According to r2SCAN meta-GGA, the P-P pair (P_Si–P_Ge) in zinc-blende SiGe (long-range-ordered alloy) (remark: P_Ge–P_Si(+2) can rearrange into a lower defect; P_Ge–P_Si can rearrange into a lower defect) has a lowest obtained energy ΔE_min at 4.6 Å defect spacing and charge +2, measured from the closest-pair configuration of -0.55 eV.
According to r2SCAN+U, VSiO(PO4)2 (P4/ncc) has a formation energy from the elements of -2.6 eV per atom.
According to r2SCAN meta-GGA, K2NiF4-type calcium orthogermanate(110) surface (I4/mmm) (outermost layer half a plane of O, subsurface Ca2GeO2) has an energy separation of unfilled surface states below the conduction-band bottom of 0.47 eV and an isotropic part of the surface stress tensor (positive for tension) of 1.0 N/m.
At the r2SCAN meta-GGA level, silver plumbite(20-1) surface (C2/c) (outermost layer half a plane of PbO2, subsurface 2 Ag, PbO2 and 2 Ag, from the bulk band edges) shows an EA of 4.2 eV.
According to r2SCAN meta-GGA, a neutral N vacancy in LiBC4N4 (P-43m) (N-rich) has an unrelaxed defect formation energy of 5.91 eV and a variation of the total magnetic moment of 1 μB.
According to r2SCAN meta-GGA, Ca3Ga5(010) surface (Cmcm) (outermost layer 2 Ca, subsurface 2 Ga) has a vertical relaxation of surface calcium (negative towards the centre of the slab) of 0.05 Å.
According to r2SCAN with HSE06 band edges, substitutional N on the O site in yttrium orthoaluminate perovskite (8d: 0.21, 0.54, 0.71) (remark: further charges may be stable) has a number of unpaired electrons per defect of charge +3 of 0.00, a number of unpaired electrons per defect of charge +1 of 2, a number of unpaired electrons per defect of charge 0 of 1 and a number of unpaired electrons per defect of charge -1 of 0.00.
At the r2SCAN+rVV10 level, C16H12CoN6S2(100) surface (C2/c) (outermost layer half a plane of H, subsurface H, C, C, H, C, C, half a plane of H and C, from the bulk band edges) shows an ionization potential (IP) of 4.3 eV.